Relaxed structures from a DFT study of these cases:
- bis(ethylbenzene)molybdenum adsorbed on bare amorphous Al2O3
- the reaction Mo(PhEt)2 → Mo(PhEt)* + PhEt (Mo(PhEt)2 = bis(ethylbenzene)molybdenum) on bare amorphous Al2O3

They can include metastable forms and reference structures, such as a clean host or a free molecule. Learned potentials proposed many of the starting structures, and made any amorphous part.

A slab (Al36C16H26MoO57), relaxed in r2SCAN+rVV10 with the first 52 atoms held:
136
Lattice="10.3634 0 0 -0.0736 10.699 0 0 0 32.5" pbc="T T F"
H 0.559 4.656 6
H 9.607 0.713 6.198
H 5.632 10.403 6.731
O 0.467 5.129 6.828
O 9.748 10.666 6.761
H 9.216 6.821 7.071
O 5.081 10.394 7.52
H 5.85 3.325 7.611
H 1.074 0.032 7.696
O 8.667 6.339 7.703
O 9.895 2.857 7.856
O 7.309 9.059 7.923
O 7.394 1.112 8.008
O 5.21 2.731 8.013
O 2.407 3.369 8.13
Al 9.449 4.684 8.081
Al 1.776 5.05 8.104
O 2.843 6.349 8.106
Al 8.641 10.293 8.097
O 1.708 0.529 8.281
Al 1.059 2.227 8.485
Al 5.694 1.061 8.626
O 7.882 4.029 8.639
O 9.609 8.793 8.656
Al 8.473 2.212 8.85
Al 5.698 9.097 8.78
Al 8.071 7.672 8.858
O 3.776 9.044 9.201
Al 3.864 3.176 9.336
O 0.419 4.942 9.326
O 9.387 0.712 9.424
Al 3.141 7.388 9.432
O 4.031 1.361 9.509
O 6.329 7.542 9.528
Al 2.936 10.63 9.5
O 5.972 10.427 9.972
Al 6.879 4.149 10.114
O 0.801 2.328 10.245
O 5.134 4.168 10.174
Al 10.305 8.272 10.16
O 1.593 7.613 10.329
O 9.011 7.104 10.36
O 7.605 2.534 10.503
O 2.728 4.054 10.619
Al 0.226 0.58 10.739
O 4.096 6.629 10.674
Al 0.954 4.024 10.782
O 1.936 10.629 10.955
O 7.274 5.504 11.122
Al 5.875 6.843 11.183
O 9.971 9.604 11.252
Al 4.009 4.947 11.604
Al 5.906 10.133 11.683
Al 8.924 5.996 11.764
Al 8.115 1.89 12.011
O 10.094 4.557 11.985
Al 1.886 7.192 12.058
O 9.806 1.383 12.191
O 6.289 8.412 12.172
O 7.327 0.351 12.413
O 2.461 5.622 12.618
O 5.216 5.95 12.641
O 0.162 7.345 12.568
O 4.419 10.556 12.591
Al 2.519 10.384 12.67
O 4.502 3.506 12.761
O 2.627 8.528 12.932
Al 10.114 9.02 12.898
O 2.311 1.431 13.336
O 7.502 2.869 13.279
O 8.542 5.848 13.503
O 0.811 10.246 13.542
Al 0.47 1.288 13.655
Al 5.933 3.268 13.838
Al 9.774 4.462 13.849
Al 6.916 8.395 13.849
O 8.589 9.035 13.793
Al 3.459 2.616 13.887
Al 7.928 10.692 14.032
O 0.185 2.89 14.348
Al 4.885 0.046 14.363
Al 2.346 5.335 14.38
Al 5.111 6.072 14.357
O 4.983 1.814 14.57
O 6.404 9.985 14.617
O 0.638 5.504 14.72
Al 2.725 8.338 14.748
O 9.145 0.942 14.886
O 6.058 4.671 14.947
O 3.501 6.656 14.902
O 6.439 7.107 14.855
O 2.913 3.839 14.951
Al 7.696 5.678 15.106
O 3.594 9.789 15.1
O 8.652 4.144 15.338
Al 10.269 6.974 15.317
O 1.15 8.106 15.439
Al 9.29 2.563 15.631
O 8.78 6.729 16.077
H 7.1 1.241 16.284
H 1.103 3.315 16.339
H 1.673 0.881 16.359
H 8.426 9.83 16.651
H 6.531 3.505 17.089
H 3.924 0.31 17.243
H 3.694 2.067 17.212
H 6.04 9.244 17.242
C 7.301 1.492 17.32
C 1.864 0.919 17.436
C 0.729 3.2 17.357
H 10.106 5.142 17.402
H 7.148 7.889 17.482
C 3.36 1.135 17.677
C 8.092 9.808 17.69
C 6.933 2.778 17.784
C 6.881 8.884 17.838
H 1.474 10.649 17.833
C 0.078 4.293 17.988
C 1.074 2.02 18.079
C 7.857 0.496 18.164
H 8.934 9.413 18.266
Mo 9.145 2.432 18.431
H 3.579 1.189 18.747
H 6.561 8.828 18.882
C 7.08 3.08 19.154
C 10.159 4.232 19.366
C 7.991 0.824 19.538
C 0.766 1.971 19.457
H 6.799 4.053 19.533
H 9.658 5.057 19.855
H 1.016 1.084 20.027
C 7.559 2.078 20.03
C 0.168 3.081 20.101
H 8.4 0.087 20.219
H 7.7 2.313 21.078
H 10.284 3.016 21.154

A slab (Al36C16H26MoO57), relaxed in r2SCAN+rVV10 with the first 52 atoms held:
136
Lattice="10.3634 0 0 -0.0736 10.699 0 0 0 32.5" pbc="T T F"
H 0.559 4.656 6
H 9.607 0.713 6.198
H 5.632 10.403 6.731
O 0.467 5.129 6.828
O 9.748 10.666 6.761
H 9.216 6.821 7.071
O 5.081 10.394 7.52
H 5.85 3.325 7.611
H 1.074 0.032 7.696
O 8.667 6.339 7.703
O 9.895 2.857 7.856
O 7.309 9.059 7.923
O 7.394 1.112 8.008
O 5.21 2.731 8.013
O 2.407 3.369 8.13
Al 9.449 4.684 8.081
Al 1.776 5.05 8.104
O 2.843 6.349 8.106
Al 8.641 10.293 8.097
O 1.708 0.529 8.281
Al 1.059 2.227 8.485
Al 5.694 1.061 8.626
O 7.882 4.029 8.639
O 9.609 8.793 8.656
Al 8.473 2.212 8.85
Al 5.698 9.097 8.78
Al 8.071 7.672 8.858
O 3.776 9.044 9.201
Al 3.864 3.176 9.336
O 0.419 4.942 9.326
O 9.387 0.712 9.424
Al 3.141 7.388 9.432
O 4.031 1.361 9.509
O 6.329 7.542 9.528
Al 2.936 10.63 9.5
O 5.972 10.427 9.972
Al 6.879 4.149 10.114
O 0.801 2.328 10.245
O 5.134 4.168 10.174
Al 10.305 8.272 10.16
O 1.593 7.613 10.329
O 9.011 7.104 10.36
O 7.605 2.534 10.503
O 2.728 4.054 10.619
Al 0.226 0.58 10.739
O 4.096 6.629 10.674
Al 0.954 4.024 10.782
O 1.936 10.629 10.955
O 7.274 5.504 11.122
Al 5.875 6.843 11.183
O 9.971 9.604 11.252
Al 4.009 4.947 11.604
Al 5.869 10.119 11.679
Al 8.936 6.022 11.759
Al 8.115 1.847 12.012
O 10.119 4.615 11.982
Al 1.891 7.191 12.058
O 9.794 1.371 12.165
O 6.26 8.399 12.152
O 7.289 0.343 12.398
O 0.167 7.338 12.526
O 2.473 5.622 12.623
O 5.215 5.939 12.643
O 4.389 10.553 12.586
O 4.552 3.462 12.738
Al 2.49 10.375 12.68
Al 10.106 8.997 12.889
O 2.616 8.517 12.964
O 2.269 1.436 13.327
O 7.558 2.687 13.524
O 8.53 5.891 13.484
O 0.798 10.228 13.538
Al 0.436 1.279 13.674
O 8.563 8.984 13.741
Al 6.898 8.347 13.817
Al 3.443 2.6 13.853
Al 5.9 3.231 13.903
Al 9.869 4.628 13.869
Al 7.898 10.61 14.01
O 0.033 2.94 14.201
Al 4.875 0.026 14.358
Al 2.381 5.36 14.389
Al 5.118 6.044 14.364
O 4.953 1.792 14.573
O 6.371 9.925 14.564
O 9.159 0.883 14.755
O 0.696 5.612 14.774
Al 2.746 8.345 14.786
O 2.942 3.852 14.892
O 6.083 4.654 14.938
O 3.528 6.665 14.915
O 6.427 7.096 14.866
Al 8.799 2.598 14.997
Al 7.725 5.762 15.12
O 3.592 9.802 15.118
O 8.702 4.282 15.354
Al -0.014 7.016 15.55
O 1.217 8.158 15.586
O 8.774 6.841 16.092
H 1.446 0.252 16.206
H 1.478 2.049 16.199
C 1.666 1.148 16.792
H 5.872 0.865 16.896
H 2.735 1.128 17.014
H 7.004 3.105 16.986
C 6.931 0.92 17.117
C 7.583 2.196 17.119
H 7.133 9.478 17.362
C 7.612 10.45 17.385
C 8.987 2.28 17.48
H 9.455 3.256 17.554
C 8.987 10.545 17.71
C 9.728 1.097 17.784
H 9.541 9.64 17.934
C 0.835 1.172 18.076
H 1.047 2.084 18.642
H 1.109 0.324 18.711
Mo 7.894 1.21 19.115
H 5.041 1.159 20.211
H 6.1 3.424 20.269
C 6.081 1.264 20.5
C 6.681 2.546 20.524
C 6.841 0.112 20.822
H 6.305 9.831 20.786
C 8.046 2.669 20.872
H 8.516 3.645 20.885
H 8.565 8.841 21.009
C 8.212 0.22 21.168
C 8.799 1.513 21.192
H 9.975 9.851 21.283
H 9.854 1.607 21.43
C 8.929 9.707 21.568
C 8.831 9.439 23.071
H 9.41 8.558 23.351
H 7.794 9.273 23.368
H 9.207 10.29 23.642

A slab (Al36C16H26MoO57), relaxed in r2SCAN+rVV10 with the first 52 atoms held:
136
Lattice="10.3634 0 0 -0.0736 10.699 0 0 0 32.5" pbc="T T F"
H 0.559 4.656 6
H 9.607 0.713 6.198
H 5.632 10.403 6.731
O 0.467 5.129 6.828
O 9.748 10.666 6.761
H 9.216 6.821 7.071
O 5.081 10.394 7.52
H 5.85 3.325 7.611
H 1.074 0.032 7.696
O 8.667 6.339 7.703
O 9.895 2.857 7.856
O 7.309 9.059 7.923
O 7.394 1.112 8.008
O 5.21 2.731 8.013
O 2.407 3.369 8.13
Al 9.449 4.684 8.081
Al 1.776 5.05 8.104
O 2.843 6.349 8.106
Al 8.641 10.293 8.097
O 1.708 0.529 8.281
Al 1.059 2.227 8.485
Al 5.694 1.061 8.626
O 7.882 4.029 8.639
O 9.609 8.793 8.656
Al 8.473 2.212 8.85
Al 5.698 9.097 8.78
Al 8.071 7.672 8.858
O 3.776 9.044 9.201
Al 3.864 3.176 9.336
O 0.419 4.942 9.326
O 9.387 0.712 9.424
Al 3.141 7.388 9.432
O 4.031 1.361 9.509
O 6.329 7.542 9.528
Al 2.936 10.63 9.5
O 5.972 10.427 9.972
Al 6.879 4.149 10.114
O 0.801 2.328 10.245
O 5.134 4.168 10.174
Al 10.305 8.272 10.16
O 1.593 7.613 10.329
O 9.011 7.104 10.36
O 7.605 2.534 10.503
O 2.728 4.054 10.619
Al 0.226 0.58 10.739
O 4.096 6.629 10.674
Al 0.954 4.024 10.782
O 1.936 10.629 10.955
O 7.274 5.504 11.122
Al 5.875 6.843 11.183
O 9.971 9.604 11.252
Al 4.009 4.947 11.604
Al 5.883 10.109 11.678
Al 8.951 6.041 11.778
Al 8.098 1.827 11.99
O 10.146 4.624 12
Al 1.844 7.176 12.048
O 6.285 8.393 12.149
O 9.779 1.369 12.176
O 7.255 0.362 12.457
O 0.118 7.334 12.483
O 2.458 5.627 12.629
O 5.208 5.951 12.649
O 4.401 10.546 12.559
O 4.568 3.481 12.708
Al 2.525 10.365 12.679
O 2.575 8.522 12.907
Al 10.113 9.004 12.936
O 2.341 1.487 13.236
O 7.575 2.791 13.409
Al 0.582 1.37 13.534
O 8.531 5.851 13.507
O 0.78 10.312 13.543
Al 3.494 2.628 13.841
Al 6.91 8.334 13.821
O 8.55 9.039 13.771
Al 5.92 3.264 13.853
Al 9.901 4.664 13.888
Al 7.81 10.619 14.101
O 0.018 2.905 14.169
Al 4.856 0.038 14.34
Al 2.383 5.377 14.396
Al 5.119 6.055 14.37
O 5.001 1.804 14.526
O 6.296 9.867 14.591
Al 2.704 8.362 14.722
Al 8.749 2.633 14.839
O 2.971 3.867 14.877
O 6.086 4.654 14.922
O 0.711 5.562 14.857
O 3.528 6.696 14.908
O 6.444 7.083 14.874
O 3.452 9.895 14.987
O 8.765 0.958 15.092
Al 7.714 5.721 15.129
O 8.689 4.231 15.41
O 1.143 8.141 15.381
Al 0.136 6.883 15.932
O 8.767 6.792 16.106
H 9.437 9.46 16.366
H 0.939 10.695 16.603
H 1.322 2.419 17.026
H 9.948 2.076 17.169
H 7.288 8.459 17.234
H 1.706 5.8 17.276
H 10.037 4.299 17.409
C 9.224 9.469 17.428
C 0.839 0.372 17.615
C 0.569 1.876 17.602
H 2.136 8.446 17.73
C 8.07 8.778 17.919
C 0.902 5.995 17.989
H 1.763 0.191 18.174
C 10.235 5.015 18.192
C 9.994 10.304 18.232
Mo 9.347 7.06 18.295
H 3.783 6.662 18.419
H 0.556 2.291 18.611
C 2.164 8.076 18.76
H 4.321 8.267 18.921
C 1.069 7.071 18.955
C 3.549 7.508 19.071
C 9.388 5.083 19.322
C 7.896 8.804 19.339
H 8.569 4.386 19.429
H 1.962 8.936 19.405
C 9.639 10.483 19.587
H 7.035 8.31 19.778
C 0.285 7.047 20.141
H 3.608 7.157 20.103
C 8.618 9.728 20.122
H 10.265 0.483 20.205
C 9.612 6.104 20.293
H 0.394 7.858 20.85
H 8.915 6.212 21.114
H 8.368 9.827 21.173

A slab (Al36C16H26MoO57), relaxed in r2SCAN+rVV10 with the first 52 atoms held:
136
Lattice="10.3634 0 0 -0.0736 10.699 0 0 0 32.5" pbc="T T F"
H 0.559 4.656 6
H 9.607 0.713 6.198
H 5.632 10.403 6.731
O 0.467 5.129 6.828
O 9.748 10.666 6.761
H 9.216 6.821 7.071
O 5.081 10.394 7.52
H 5.85 3.325 7.611
H 1.074 0.032 7.696
O 8.667 6.339 7.703
O 9.895 2.857 7.856
O 7.309 9.059 7.923
O 7.394 1.112 8.008
O 5.21 2.731 8.013
O 2.407 3.369 8.13
Al 9.449 4.684 8.081
Al 1.776 5.05 8.104
O 2.843 6.349 8.106
Al 8.641 10.293 8.097
O 1.708 0.529 8.281
Al 1.059 2.227 8.485
Al 5.694 1.061 8.626
O 7.882 4.029 8.639
O 9.609 8.793 8.656
Al 8.473 2.212 8.85
Al 5.698 9.097 8.78
Al 8.071 7.672 8.858
O 3.776 9.044 9.201
Al 3.864 3.176 9.336
O 0.419 4.942 9.326
O 9.387 0.712 9.424
Al 3.141 7.388 9.432
O 4.031 1.361 9.509
O 6.329 7.542 9.528
Al 2.936 10.63 9.5
O 5.972 10.427 9.972
Al 6.879 4.149 10.114
O 0.801 2.328 10.245
O 5.134 4.168 10.174
Al 10.305 8.272 10.16
O 1.593 7.613 10.329
O 9.011 7.104 10.36
O 7.605 2.534 10.503
O 2.728 4.054 10.619
Al 0.226 0.58 10.739
O 4.096 6.629 10.674
Al 0.954 4.024 10.782
O 1.936 10.629 10.955
O 7.274 5.504 11.122
Al 5.875 6.843 11.183
O 9.971 9.604 11.252
Al 4.009 4.947 11.604
Al 5.896 10.132 11.686
Al 8.928 6.001 11.772
Al 8.106 1.892 12.015
O 10.104 4.566 11.989
Al 1.869 7.19 12.058
O 9.799 1.387 12.173
O 6.283 8.412 12.177
O 7.302 0.361 12.428
O 2.458 5.624 12.612
O 5.211 5.949 12.647
O 0.145 7.343 12.551
O 4.409 10.54 12.602
O 4.515 3.497 12.741
Al 2.512 10.372 12.677
Al 10.091 9.015 12.898
O 2.601 8.518 12.956
O 2.306 1.424 13.326
O 7.51 2.893 13.274
O 8.538 5.829 13.512
Al 0.461 1.293 13.623
O 0.793 10.242 13.552
Al 5.938 3.27 13.832
O 8.57 9.04 13.793
Al 3.468 2.607 13.855
Al 9.785 4.474 13.855
Al 6.905 8.389 13.858
Al 7.897 10.69 14.047
O 0.217 2.901 14.323
Al 4.871 0.04 14.38
Al 2.351 5.338 14.368
Al 5.116 6.063 14.365
O 4.982 1.811 14.561
O 6.385 9.972 14.641
O 0.65 5.521 14.733
O 9.125 0.964 14.839
Al 2.716 8.335 14.772
O 2.937 3.843 14.915
O 3.502 6.653 14.911
O 6.442 7.097 14.863
O 6.069 4.661 14.952
Al 7.704 5.667 15.118
O 3.557 9.807 15.108
O 8.693 4.134 15.37
Al 10.29 6.947 15.436
O 1.16 8.103 15.528
Al 9.36 2.551 15.615
H 1.037 0.189 16.048
H 1.623 2.68 16.133
O 8.767 6.713 16.116
H 7.175 2.361 16.439
C 1.094 0.73 16.987
C 1.384 2.122 17.036
H 7.359 0.031 17.343
H 3.804 3.955 17.261
C 7.624 2.189 17.417
H 1.456 4.758 17.438
H 8.039 4.299 17.75
C 7.647 0.88 17.951
H 0.606 9.65 18.127
C 0.9 0.009 18.174
Mo 9.756 1.784 18.247
C 8.02 3.314 18.2
C 3.443 4.385 18.197
H 3.732 5.438 18.215
C 1.502 2.809 18.268
C 1.919 4.249 18.289
H 3.933 3.878 19.033
H 1.544 4.724 19.2
C 8.062 0.704 19.288
C 1.01 0.683 19.41
C 1.3 2.071 19.457
C 8.43 3.145 19.538
H 8.037 10.408 19.712
H 9.247 5.09 19.75
C 8.422 1.83 20.072
H 0.832 0.145 20.333
H 6.807 5.25 20.289
H 1.368 2.574 20.415
C 8.772 4.336 20.383
C 7.525 4.927 21.044
H 8.776 1.677 21.086
H 9.499 4.045 21.147
H 7.033 4.188 21.68
H 7.783 5.789 21.661

A slab (Al36C16H26MoO57), relaxed in r2SCAN+rVV10 with the first 52 atoms held:
136
Lattice="10.3634 0 0 -0.0736 10.699 0 0 0 32.5" pbc="T T F"
H 0.559 4.656 6
H 9.607 0.713 6.198
H 5.632 10.403 6.731
O 0.467 5.129 6.828
O 9.748 10.666 6.761
H 9.216 6.821 7.071
O 5.081 10.394 7.52
H 5.85 3.325 7.611
H 1.074 0.032 7.696
O 8.667 6.339 7.703
O 9.895 2.857 7.856
O 7.309 9.059 7.923
O 7.394 1.112 8.008
O 5.21 2.731 8.013
O 2.407 3.369 8.13
Al 9.449 4.684 8.081
Al 1.776 5.05 8.104
O 2.843 6.349 8.106
Al 8.641 10.293 8.097
O 1.708 0.529 8.281
Al 1.059 2.227 8.485
Al 5.694 1.061 8.626
O 7.882 4.029 8.639
O 9.609 8.793 8.656
Al 8.473 2.212 8.85
Al 5.698 9.097 8.78
Al 8.071 7.672 8.858
O 3.776 9.044 9.201
Al 3.864 3.176 9.336
O 0.419 4.942 9.326
O 9.387 0.712 9.424
Al 3.141 7.388 9.432
O 4.031 1.361 9.509
O 6.329 7.542 9.528
Al 2.936 10.63 9.5
O 5.972 10.427 9.972
Al 6.879 4.149 10.114
O 0.801 2.328 10.245
O 5.134 4.168 10.174
Al 10.305 8.272 10.16
O 1.593 7.613 10.329
O 9.011 7.104 10.36
O 7.605 2.534 10.503
O 2.728 4.054 10.619
Al 0.226 0.58 10.739
O 4.096 6.629 10.674
Al 0.954 4.024 10.782
O 1.936 10.629 10.955
O 7.274 5.504 11.122
Al 5.875 6.843 11.183
O 9.971 9.604 11.252
Al 4.009 4.947 11.604
Al 5.885 10.102 11.676
Al 8.95 6.044 11.786
Al 8.099 1.823 11.984
O 10.143 4.619 12.006
Al 1.839 7.176 12.048
O 6.292 8.388 12.146
O 9.781 1.37 12.179
O 7.261 0.355 12.449
O 0.114 7.338 12.483
O 4.399 10.539 12.547
O 2.46 5.628 12.623
O 4.567 3.484 12.707
O 5.209 5.951 12.65
Al 2.527 10.358 12.682
O 2.559 8.518 12.921
Al 10.109 9.008 12.933
O 2.349 1.487 13.225
O 7.571 2.789 13.394
Al 0.598 1.373 13.524
O 8.533 5.864 13.521
O 0.776 10.313 13.549
Al 3.495 2.631 13.839
Al 5.921 3.266 13.849
Al 6.916 8.323 13.819
O 8.552 9.037 13.777
Al 9.895 4.661 13.897
Al 7.801 10.612 14.097
O 0.014 2.886 14.19
Al 4.852 0.04 14.327
Al 2.385 5.383 14.389
Al 5.128 6.053 14.372
O 5.002 1.804 14.518
O 6.283 9.855 14.568
Al 2.699 8.366 14.74
Al 8.73 2.618 14.827
O 0.711 5.583 14.837
O 2.959 3.868 14.871
O 6.084 4.647 14.929
O 3.536 6.698 14.907
O 6.462 7.072 14.873
O 3.444 9.906 14.972
O 8.693 0.956 15.132
Al 7.723 5.718 15.157
O 8.681 4.214 15.391
O 1.167 8.141 15.458
Al 0.151 6.879 15.97
O 8.798 6.709 16.196
H 10.099 10.007 16.586
H 7.498 9.799 16.764
H 0.156 4.084 16.863
H 1.939 5.835 17.175
H 5.82 8.078 17.451
C 7.704 9.078 17.544
H 0.245 1.463 17.72
C 10.057 10.041 17.677
H 8.877 1.105 17.817
C 0.218 4.625 17.797
C 1.097 5.75 17.867
C 6.791 8.158 17.927
H 0.679 9.719 18.025
C 9.868 0.775 18.136
C 9.005 9.085 18.179
H 2.308 8.121 18.273
Mo 9.437 6.581 18.386
H 8.929 3.559 18.706
C 9.645 4.363 18.809
H 3.922 6.291 18.877
C 7.166 7.243 18.981
C 1.163 6.534 19.091
H 9.912 0.857 19.225
C 2.216 7.591 19.227
H 6.476 6.458 19.271
C 9.094 8.594 19.499
C 3.575 7.009 19.625
H 4.326 7.794 19.711
C 8.136 7.659 19.927
C 9.749 5.106 20.024
H 1.9 8.33 19.969
C 0.387 6.086 20.188
H 9.884 8.92 20.169
H 3.511 6.486 20.581
H 9.06 4.905 20.836
H 8.167 7.256 20.933
H 0.415 6.664 21.108

A slab (Al36C8H16MoO57), relaxed in r2SCAN+rVV10 with the first 52 atoms held:
118
Lattice="10.3634 0 0 -0.0736 10.699 0 0 0 32.5" pbc="T T F"
H 0.559 4.656 6
H 9.607 0.713 6.199
H 5.632 10.403 6.731
O 0.467 5.129 6.829
O 9.748 10.666 6.761
H 9.216 6.821 7.071
O 5.081 10.394 7.52
H 5.85 3.325 7.611
H 1.074 0.032 7.696
O 8.667 6.339 7.703
O 9.895 2.857 7.856
O 7.309 9.059 7.923
O 7.394 1.112 8.008
O 5.21 2.731 8.013
O 2.407 3.369 8.13
Al 9.449 4.684 8.081
Al 1.776 5.05 8.104
O 2.843 6.349 8.106
Al 8.641 10.293 8.097
O 1.708 0.529 8.281
Al 1.059 2.227 8.485
Al 5.694 1.061 8.626
O 7.882 4.029 8.639
O 9.609 8.793 8.656
Al 8.473 2.212 8.85
Al 5.698 9.097 8.78
Al 8.071 7.672 8.858
O 3.776 9.044 9.201
Al 3.864 3.176 9.336
O 0.419 4.942 9.326
O 9.387 0.712 9.424
Al 3.141 7.388 9.432
O 4.031 1.361 9.509
O 6.329 7.542 9.528
Al 2.936 10.63 9.5
O 5.972 10.427 9.972
Al 6.879 4.149 10.114
O 0.801 2.328 10.245
O 5.134 4.168 10.174
Al 10.305 8.272 10.16
O 1.593 7.613 10.329
O 9.011 7.104 10.36
O 7.605 2.534 10.503
O 2.728 4.054 10.619
Al 0.226 0.58 10.739
O 4.096 6.629 10.674
Al 0.954 4.024 10.781
O 1.936 10.629 10.955
O 7.274 5.504 11.122
Al 5.875 6.843 11.183
O 9.971 9.604 11.252
Al 4.009 4.947 11.604
Al 5.843 10.128 11.683
Al 8.916 6.038 11.779
O 10.166 4.677 11.9
Al 8.089 1.856 12.017
Al 1.812 7.169 12.066
O 9.768 1.379 12.19
O 6.251 8.409 12.172
O 7.237 0.376 12.445
O 0.05 7.297 12.486
O 2.474 5.626 12.615
O 5.223 5.939 12.633
O 4.354 10.534 12.584
O 4.51 3.453 12.706
Al 2.441 10.369 12.731
Al 10.077 8.986 12.916
O 2.458 8.503 13.005
O 2.197 1.469 13.323
O 7.52 2.762 13.489
O 8.558 5.579 13.551
O 0.717 10.257 13.589
Al 0.391 1.318 13.72
Al 10.13 4.743 13.683
Al 3.41 2.598 13.838
Al 6.878 8.387 13.848
O 8.528 9.032 13.762
Al 5.842 3.237 13.877
Al 7.859 10.649 14.06
O 10.283 3.06 14.159
Al 5.155 6.094 14.348
Al 4.831 0.033 14.364
Al 2.468 5.4 14.397
O 4.926 1.794 14.541
O 6.332 9.943 14.622
O 0.792 5.691 14.701
O 6.538 7.057 14.841
Al 2.652 8.353 14.849
O 9.043 0.994 14.855
Al 8.716 2.721 14.912
O 2.942 3.858 14.875
O 6.016 4.653 14.893
O 3.582 6.72 14.899
O 3.455 9.868 15.023
Al 7.684 5.579 15.155
O 1.24 8.061 15.781
H 1.215 2.083 15.926
O 8.296 4.015 15.932
Al 0.243 6.708 16.117
O 8.861 6.455 16.16
H 1.187 0.324 16.328
C 1.326 1.334 16.719
H 2.365 1.411 17.048
H 1.999 3.8 17.183
Mo 9.577 4.864 17.501
H 9.708 1.288 17.576
C 0.351 1.625 17.854
C 1.237 4.048 17.909
H 1.982 6.076 18.202
C 0.279 3.065 18.302
C 1.207 5.362 18.466
H 0.631 1.005 18.714
C 9.652 3.457 19.237
C 0.157 5.756 19.339
H 8.845 2.763 19.455
C 9.544 4.795 19.705
H 0.099 6.77 19.709
H 8.715 5.081 20.339

A slab (Al36C8H16MoO57), relaxed in r2SCAN+rVV10 with the first 52 atoms held:
118
Lattice="10.3634 0 0 -0.0736 10.699 0 0 0 32.5" pbc="T T F"
H 0.559 4.656 6
H 9.607 0.713 6.198
H 5.632 10.403 6.731
O 0.467 5.129 6.828
O 9.748 10.666 6.761
H 9.216 6.821 7.071
O 5.081 10.394 7.52
H 5.85 3.325 7.611
H 1.074 0.032 7.696
O 8.667 6.339 7.703
O 9.895 2.857 7.856
O 7.309 9.059 7.923
O 7.394 1.112 8.008
O 5.21 2.731 8.013
O 2.407 3.369 8.13
Al 9.449 4.684 8.081
Al 1.776 5.05 8.104
O 2.843 6.349 8.106
Al 8.641 10.293 8.097
O 1.708 0.529 8.281
Al 1.059 2.227 8.485
Al 5.694 1.061 8.626
O 7.882 4.029 8.639
O 9.609 8.793 8.656
Al 8.473 2.212 8.85
Al 5.698 9.097 8.78
Al 8.071 7.672 8.858
O 3.776 9.044 9.201
Al 3.864 3.176 9.336
O 0.419 4.942 9.326
O 9.387 0.712 9.424
Al 3.141 7.388 9.432
O 4.031 1.361 9.509
O 6.329 7.542 9.528
Al 2.936 10.63 9.5
O 5.972 10.427 9.972
Al 6.879 4.149 10.114
O 0.801 2.328 10.245
O 5.134 4.168 10.174
Al 10.305 8.272 10.16
O 1.593 7.613 10.329
O 9.011 7.104 10.36
O 7.605 2.534 10.503
O 2.728 4.054 10.619
Al 0.226 0.58 10.739
O 4.096 6.629 10.674
Al 0.954 4.024 10.781
O 1.936 10.629 10.955
O 7.274 5.504 11.122
Al 5.875 6.843 11.183
O 9.971 9.604 11.252
Al 4.009 4.947 11.604
Al 5.841 10.127 11.683
Al 8.917 6.037 11.781
O 10.165 4.672 11.903
Al 8.084 1.856 12.017
Al 1.809 7.169 12.066
O 9.765 1.383 12.184
O 6.25 8.409 12.172
O 7.236 0.374 12.445
O 0.046 7.297 12.484
O 2.474 5.627 12.612
O 5.222 5.939 12.633
O 4.352 10.534 12.585
O 4.514 3.45 12.702
Al 2.44 10.367 12.735
Al 10.075 8.985 12.916
O 2.452 8.503 13.007
O 2.195 1.47 13.335
O 7.524 2.759 13.493
O 8.557 5.574 13.554
O 0.713 10.261 13.588
Al 0.385 1.32 13.705
Al 10.13 4.736 13.687
Al 3.413 2.6 13.835
Al 6.876 8.385 13.849
O 8.526 9.03 13.762
Al 5.845 3.236 13.877
Al 7.857 10.647 14.061
O 10.292 3.053 14.171
Al 5.154 6.094 14.348
Al 4.829 0.035 14.365
Al 2.466 5.405 14.393
O 4.927 1.794 14.541
O 6.329 9.941 14.623
O 0.791 5.697 14.694
O 6.539 7.055 14.842
O 9.048 0.987 14.853
Al 8.721 2.714 14.92
O 2.948 3.864 14.867
O 6.013 4.652 14.892
O 3.582 6.723 14.897
Al 2.648 8.355 14.852
O 3.446 9.874 15.018
Al 7.681 5.574 15.157
O 1.241 8.055 15.787
O 8.282 4.005 15.932
Al 0.242 6.705 16.123
H 1.452 2.249 16.228
O 8.862 6.437 16.168
H 0.245 1.251 17.07
C 1.093 1.931 17.216
H 2.219 4.404 17.191
H 2.522 0.302 17.368
Mo 9.605 4.822 17.47
C 2.22 1.186 17.934
C 1.382 4.368 17.879
C 0.635 3.155 17.959
H 3.089 1.837 18.051
H 1.661 6.408 18.612
C 1.053 5.511 18.672
H 1.901 0.871 18.929
H 9.29 2.234 18.912
C 9.927 3.113 18.888
C 10.273 5.484 19.504
C 9.533 4.273 19.606
H 9.97 6.361 20.059
H 8.634 4.252 20.209
